Computed values

## Ca2Pd2Ga (space group C2/c), (100) surface, 14.3 Å film
PET-MAD-S 1.6 (machine-learned potential) results
surface energy σ: 0.93 J m⁻²

## RbAg$_{3}$Se$_{2}$ (space group C2/m), neutral native selenium interstitial, cell size N$_{atoms}$ = 36
DFT (PBEsol) results
density of states N(E) averaged over approximately E$_{F}$ ± 0.4 eV: 0.115 states/eV per atom

## NaLiV2Se3S (space group C2/m)
HSE12 results
remark: doubtful: it includes the strain energy of another functional's geometry
energy relative to the composition-weighted average of NaLiV$_{2}$S$_{4}$ and NaLiV$_{2}$Se$_{4}$ in their P$\bar{3}$m1 forms: 9.019 meV/atom

## AmOBr (space group P4/nmm), neutral Am vacancy, 24-atom cell
HSE06 hybrid DFT results
net spin magnetic moment per cell: 39 Bohr magnetons
maximum atom-resolved spin moment: 5.273 Bohr magnetons